Computed values

1. monoclinic NaHO: PBEsol mean distance from the O site to its first shell of neighbours 0.975 Å
2. C4H7I2NO2 (space group Cc): PBEsol mean distance from the O site to its first shell of neighbours 1.345 Å